Calculated properties

LDA gives SrTiV2O8 [P-3m1] (+3.6% (11-20) biaxial strain) a computed energy gap of 2.17 eV.
vdW-DF2 gives In2Sb7 [P-31m] a formation energy of 0.21 eV per atom.
PBEsol predicts that PdNi2In [P4/mmm] has a bulk modulus of 173 GPa.
LDA predicts that tetragonal SrHfO3 [I4/mcm] has a formation energy of -3.72 eV per atom. In the lab, SrHfO3 (monoclinic) shows a formation enthalpy of -1827 kJ/mol.
PET-OMat-S (machine-learned potential) gives CsAg2TlSe2 [P-3m1] a minimum optical phonon frequency ω_min at the Γ point (imaginary modes negative) of 35.52 cm⁻¹.
DD-RSH-CAM predicts that C16H16N2Se4 [P-1] (on the lattice of C16H16N2S4) has a computed minimum direct band gap of 3.112 eV.
PET-OMat-S (machine-learned potential) gives Fe2CoPt3Ni2 [R3m] (remark: without LO-TO splitting) a maximum zone-center phonon frequency (no LO-TO splitting) of 273 cm⁻¹.
PBEsol predicts that Pd2CoSn4 [C2/m] has a volume of 19.4 A^3/atom.
PET-OMat-S (machine-learned potential) predicts that Co2Al2Sn [P-3m1] has a bulk modulus of 130 GPa.
HSE06 predicts that rock-salt YAs [Fm-3m] (same cell size and shape as NpAs) has a computed energy gap of 0.00 eV.
GFN1-xTB (tight binding) predicts that B2AsP [P-4m2] has a m_h* (harmonic average over directions) of 0.217 m_0, a Hill-averaged shear modulus G_H of 131.8 GPa, an isotropic Young's modulus in the Voigt–Reuss–Hill (VRH) scheme of 310.2 GPa, an elastic stiffness constant C11 of 352.3 GPa and an elastic stiffness constant C12 of 37.58 GPa.
MS0 predicts that V2TaGe6 [C222] (same cell size and shape as Hf2TaGe6) has an electronic density of states near the Fermi level (within about 0.2 eV) of 0.541 states/eV per atom.